DFT results

At the DFT-r2SCAN level, SiO2 (silicon dioxide) (I41/amd) (+0.5% uniaxial strain parallel to [100]) shows a lowest ω_opt(Γ) (< 0 if imaginary) of -30.85 1/cm, an average high-frequency dielectric constant of 1.819 and an orientationally averaged refractive index in the long-wavelength limit of 1.349. Measurements on unstrained SiO2 (amorphous) find an electronic permittivity of 2.25. Measurements on unstrained SiO2 (quartz, P3121) find a refractive index of 1.54 (at 633 nm).

At the DFT-PBEsol level, Ca3 Ir1 O6 (Fm-3m) (remark: doubtful) shows a cell volume per atom of 13.3 Å³ per atom.

At the PET-OMat-S (machine-learned potential) level, In1 P1 S3 Se1 (P1) shows a lowest ω_opt(Γ) (< 0 if imaginary) of 51.19 1/cm.

At the PET-OMat-S (machine-learned potential) level, Ag2 Cu1 Fe1 O4 (P2/m) (remark: doubtful: it relaxed to a cell whose proportions differ from the given one's by over 8%) shows a cell volume per atom of 12.5 Å³ per atom.

According to LDA (VWN), Mn1 Pt7 (I4/mmm) (+1.5% uniaxial strain parallel to [110]) has an electronic density of states near the Fermi level (within about 0.2 eV) of 1.169 states/eV per atom, a spin polarization around the Fermi energy of 25.01 % and a maximum local spin moment of 3.554 μB.

At the DFT-r2SCAN level, Co1 Ge2 Ni1 Si2 (R3m) (ε_biax = +1% in the (0001) plane) shows an a-axis lattice constant of 3.903 angstrom, a c lattice constant of 18.97 angstrom, a crystallographic density Dx of 6.351 g/cm^3, an avg. NN distance rNN of 2.317 angstrom, a shortest Si–X distance (X in the first shell) of 2.248 angstrom and a longest Si–neighbour distance in the first coordination sphere of 2.389 angstrom.

At the PET-OMat-S (machine-learned potential) level, CrPd (P4/mmm) shows a Debye characteristic temperature from elastic data of 444.3 K.

At the DFT-r2SCAN level, W2Ru4IrPt (C2) (Amm2 order) shows a cell volume per atom of 14.2 Å³ per atom.

At the DFT-r2SCAN level, As1 K1 N2 (Fd-3m) shows an average electron effective mass of 0.25 m_e.

At the DFT-r2SCAN level, Cu1 Mg4 Pd3 (Cmcm) shows a crystallographic density Dx of 6.374 g/cm^3, an avg. NN distance rNN of 2.720 angstrom, an a-axis lattice constant of 6.235 angstrom, a b-axis length of 12.59 angstrom and a c lattice constant of 6.373 angstrom.

According to DFT-PBEsol, Ga1 W1 (I41/amd) has an electronic density of states near the Fermi level (within about 0.4 eV) of 0.595 states/eV per atom.

At the DFT-HSE06 level, Ce1 F1 N1 (R-3m) shows a computed bandgap of 2.20 eV.